ZnTe in P42/mnm, +4.5% shear strain between [110] and [001] / PBEsol+U / energy at which optical absorption first reaches 10 per micrometre: 2.679 eV / R at 589 nm: 29.48 % / index of refraction at 589 nm: 3.356 / 589 nm extinction coefficient: 0.246 / index of refraction at 193 nm: 1.283 / 193 nm extinction coefficient: 2.419 [experimental value: unstrained ZnTe (cubic, F-43m): refractive index 2.719 (at 2000 nm)]
MgZnBiSbN4 in Pc, -1% biaxial strain in the (001) plane / HSE06 / energy at which optical absorption first reaches 10 per micrometre: 2.408 eV / R at 589 nm: 27.57 % / index of refraction at 589 nm: 3.211 / 589 nm extinction coefficient: 0.005 / index of refraction at 193 nm: 2.158 / 193 nm extinction coefficient: 1.488
Tl2SnSeTe in P21/m, on the lattice of K2SnSeTe / r2SCAN50 (remark: doubtful) / energy at which optical absorption first reaches 10 per micrometre: 2.917 eV / R at 589 nm: 25.18 %
Ca5Bi2O2 in P4/mmm, +2.4% biaxial strain in the (001) plane / RS-DDH / energy at which optical absorption first reaches 10 per micrometre: 2.011 eV / R at 589 nm: 29.60 % / index of refraction at 589 nm: 3.284 / 589 nm extinction coefficient: 0.553 / index of refraction at 193 nm: 1.297 / 193 nm extinction coefficient: 1.670
LuSiNO2 in Imma / r²SCAN / energy at which optical absorption first reaches 10 per micrometre: 5.292 eV / R at 589 nm: 15.12 % / index of refraction at 589 nm: 2.273 / 589 nm extinction coefficient: 0.000 / index of refraction at 193 nm: 2.912 / 193 nm extinction coefficient: 0.709
2H-WSe2, +3.38% shear strain between [1-100] and [11-20] / r2SCAN+rVV10 / energy at which optical absorption first reaches 10 per micrometre: 1.784 eV / R at 589 nm: 38.70 % / index of refraction at 589 nm: 4.240 / index of refraction at 193 nm: 1.842 / 193 nm extinction coefficient: 2.409 [experimental value: unstrained WSe2 (P63/mmc): refractive index 4.5]
Pb4HgO5 in I4/m / MS-PBEl / energy at which optical absorption first reaches 10 per micrometre: 1.583 eV / R at 589 nm: 36.82 % / index of refraction at 589 nm: 3.721 / 589 nm extinction coefficient: 1.126 / index of refraction at 193 nm: 1.815 / 193 nm extinction coefficient: 1.734
Ga3SbSe2Te4 in Pm / LDA / energy at which optical absorption first reaches 10 per micrometre: 0.953 eV / R at 589 nm: 47.68 % / index of refraction at 589 nm: 4.644 / index of refraction at 193 nm: 1.346 / 193 nm extinction coefficient: 2.092
4H-SnS2 / rev-vdW-DF2 / energy at which optical absorption first reaches 10 per micrometre: 2.053 eV / R at 589 nm: 32.81 % / index of refraction at 589 nm: 3.600 / 589 nm extinction coefficient: 0.521 / index of refraction at 193 nm: 1.913 / 193 nm extinction coefficient: 2.826 [experimental value: SnS2 (P-3m1): refractive index 2.16 (along c)]
B20 RuGe, +1.5% uniaxial strain along [001], other dimensions held / r2SCAN0 (remark: doubtful) / energy at which optical absorption first reaches 10 per micrometre: 1.424 eV / R at 589 nm: 47.08 % / index of refraction at 589 nm: 4.941 / 589 nm extinction coefficient: 1.431 / index of refraction at 193 nm: 2.727 / 193 nm extinction coefficient: 2.213
AgCuZnSiSe4 in I-4 / optPBE-vdW / energy at which optical absorption first reaches 10 per micrometre: 1.566 eV / R at 589 nm: 27.52 % / index of refraction at 589 nm: 3.042 / 589 nm extinction coefficient: 0.671 / index of refraction at 193 nm: 2.028 / 193 nm extinction coefficient: 2.054
KBaHgSb in P-43m / N12-SX / energy at which optical absorption first reaches 10 per micrometre: 1.522 eV / R at 589 nm: 49.66 % / index of refraction at 589 nm: 4.065 / index of refraction at 193 nm: 1.377 / 193 nm extinction coefficient: 1.829
TiPtO4 in Cmmm / r2SCAN+D3(BJ) / energy at which optical absorption first reaches 10 per micrometre: 2.302 eV / R at 589 nm: 30.26 % / index of refraction at 589 nm: 3.432 / 589 nm extinction coefficient: 0.201 / index of refraction at 193 nm: 2.298 / 193 nm extinction coefficient: 1.563
Ca2TiSe4 in Cmmm / r²SCAN / energy at which optical absorption first reaches 10 per micrometre: 1.563 eV / R at 589 nm: 26.96 % / index of refraction at 589 nm: 2.812 / 589 nm extinction coefficient: 0.932 / index of refraction at 193 nm: 1.793 / 193 nm extinction coefficient: 1.432
LaHfSbO6 in P312, -1% biaxial strain in the (11-20) plane / r²SCAN / energy at which optical absorption first reaches 10 per micrometre: 5.033 eV / R at 589 nm: 10.97 % / index of refraction at 589 nm: 1.991 / 589 nm extinction coefficient: 0.000 / index of refraction at 193 nm: 2.331 / 193 nm extinction coefficient: 0.477
N in P63/mmc, at 1 GPa / rev-vdW-DF2 / energy at which optical absorption first reaches 10 per micrometre: 7.315 eV / R at 589 nm: 3.776 % / index of refraction at 589 nm: 1.482 / 589 nm extinction coefficient: 0.000 / index of refraction at 193 nm: 1.702 / 193 nm extinction coefficient: 0.000 [experimental value: N2 (solid) at ambient pressure: refractive index 1.22 (at 488 nm, 60 K)]